First-principles data

At the r2SCAN level, intermetallic IrNi₃Co₆Al₂ [P3m1] (using the IrNi₃Ag₆Al₂ cell parameters) shows a theoretical band gap of 0.00 eV.

At the HSE06 level, SrCu2O2 [I41/amd] shows a theoretical band gap of 3.28 eV. In experiments on it, the band gap is 3.2 eV (p-type).

According to r2SCAN, Sn4Hg2S3Te3 [Pm] has a theoretical band gap of 0.56 eV.

At the GW (G0W0 from PBE) level, rutile MgF2 [P42/mnm] (-2% biaxial strain in the (001) plane) shows a theoretical band gap of 11.67 eV. Experiment gives unstrained MgF2 (P42/mnm) a band gap of 12.2 eV.